{"formula": "rhombohedral Cr2Pd2C", "sg": "R-3m", "xc": "PBEsol", "formation energy [eV/atom]": -0.12}
{"formula": "monoclinic Hf3WC4", "sg": "C2/m", "xc": "PBEsol", "formation energy [eV/atom]": -0.77}
{"formula": "orthorhombic BiPO4", "sg": "Cmcm", "lab value": "BiPO4 (monoclinic, P21/c): formation enthalpy -1173 kJ/mol", "xc": "r²SCAN+D3(BJ)-ATM", "formation energy [eV/atom]": -2.11}
{"formula": "monoclinic ZrTi4Ir", "sg": "C2/m", "xc": "PET-OMat-S (machine-learned potential)", "formation energy [eV/atom]": -0.36}
{"formula": "orthorhombic Cs2HgTe2", "sg": "Ibam", "xc": "HSE06", "formation energy [eV/atom]": -0.92}
{"formula": "orthorhombic SiCN2", "sg": "Pmn21", "xc": "PET-MAD-S 1.6 (machine-learned potential)", "formation energy [eV/atom]": -0.10}
{"formula": "TeO3", "sg": "R-3c", "lab value": "formation enthalpy -348 kJ/mol (298 K)", "xc": "MS0", "remark": "doubtful: it includes the strain energy of another functional's geometry", "formation energy [eV/atom]": -1.00}
{"formula": "ZrSn2S6", "sg": "P-31m", "case": "sheet, 1 layer", "xc": "r²SCAN+D3(BJ)", "formation energy [eV/atom]": -0.88}
{"formula": "trigonal FeCo3Pd2", "sg": "P3m1", "xc": "PET-OMat-S (machine-learned potential)", "formation energy [eV/atom]": 0.06}
{"formula": "monoclinic Ba2Mg2Ga", "sg": "C2/c", "xc": "r2SCAN", "formation energy [eV/atom]": -0.22}
{"formula": "Y4AlS6", "sg": "C2", "xc": "LAK", "remark": "doubtful: it includes the strain energy of another functional's geometry", "formation energy [eV/atom]": -1.95}
{"formula": "monoclinic TiMoReS6", "sg": "Cm", "xc": "PET-MAD-S 1.6 (machine-learned potential)", "remark": "doubtful: it includes the strain energy of another functional's geometry", "formation energy [eV/atom]": -0.99}
{"formula": "hexagonal Ni10Sn3", "sg": "P63/m", "xc": "r2SCAN", "formation energy [eV/atom]": -0.07}
{"formula": "tetragonal ThAsS", "sg": "P4/nmm", "xc": "PBEsol", "formation energy [eV/atom]": -1.62}
{"formula": "cubic MoMnAs", "sg": "F-43m", "xc": "r2SCAN", "formation energy [eV/atom]": -0.12}
{"formula": "CaAg4Zn2", "sg": "I4/mmm", "xc": "r²SCAN+rVV10", "formation energy [eV/atom]": -0.16}
{"formula": "Y4P3Bi", "sg": "Pm-3m", "xc": "LAK", "remark": "doubtful: it includes the strain energy of another functional's geometry", "formation energy [eV/atom]": -1.43}
{"formula": "trigonal MnSbTe", "sg": "P3m1", "xc": "rVV10", "formation energy [eV/atom]": 0.01}
{"formula": "orthorhombic Rb2PdBr2ClI", "sg": "Amm2", "xc": "r2SCAN", "formation energy [eV/atom]": -1.45}
{"formula": "YScAsTe", "sg": "Cm", "xc": "HSE06", "formation energy [eV/atom]": -1.62}
{"formula": "monoclinic Ga4Al2In2Te3SeS4", "sg": "Cm", "xc": "PET-OMat-S+D3(BJ) (machine-learned potential)", "formation energy [eV/atom]": -0.52}
{"formula": "trigonal RhPCl2", "sg": "P3m1", "xc": "vdW-DF2", "formation energy [eV/atom]": -0.88}
{"formula": "rhombohedral Ag3PO3", "sg": "R3c", "xc": "WC", "formation energy [eV/atom]": -0.83}
{"formula": "cubic Ti4Mn16AlGa3", "sg": "P-43m", "xc": "PET-OMat-S (machine-learned potential)", "formation energy [eV/atom]": -0.21}
{"formula": "tetragonal Ba5Sr4", "sg": "I4/mmm", "xc": "r2SCAN", "formation energy [eV/atom]": 0.00}
{"formula": "monoclinic BaSrH2Br4", "sg": "Pm", "xc": "rSCAN", "remark": "doubtful: it includes the strain energy of another functional's geometry", "formation energy [eV/atom]": -1.93}
{"formula": "Li8Rh4AlGa3", "sg": "P-43m", "xc": "r2SCAN", "formation energy [eV/atom]": -0.51}
{"formula": "rhombohedral Cu3Al2", "sg": "R-3m", "lab value": "Cu3Al2 (phase not stated): formation enthalpy -26.2 kcal/mol (298 K)", "xc": "PET-MAD-S 1.6 (machine-learned potential)", "formation energy [eV/atom]": -0.01}
{"formula": "orthorhombic Ag5Cu2Au", "sg": "Pmm2", "xc": "mBEEF", "remark": "doubtful: it includes the strain energy of another functional's geometry", "formation energy [eV/atom]": 0.01}
{"formula": "monoclinic Zn3CdHg6S4Te6", "sg": "Pm", "xc": "PBEsol", "formation energy [eV/atom]": -0.26}
{"formula": "rhombohedral CsInBr3", "sg": "R-3", "xc": "GAM", "remark": "doubtful: it includes the strain energy of another functional's geometry", "formation energy [eV/atom]": -1.26}
{"formula": "triclinic Sc3AuO6", "sg": "P-1", "xc": "PBEsol", "formation energy [eV/atom]": -2.75}